Calculated properties

TPSS gives KSbS2 in R-3m a formation energy per atom of -0.72 eV/atom.